Formula & Case & Theory & Ionization energy [eV] \\
\hline
matlockite (PbFCl) & (100) surface plane, d_slab = 8.1 Å & HSE06@PBE & 7.49 \\